{"formula": "a single Ru adatom on Mo(211)", "xc": "RPBE", "remark": "the same calculation in r2SCAN+rVV10 missed its lab check on barriers", "activation energy for adatom hopping along the easiest direction [eV]": 0.568, "hopping diffusion barrier along the second easiest direction [eV]": 1.601, "exchange-mechanism migration barrier of the adatom at the surface [eV]": 1.301}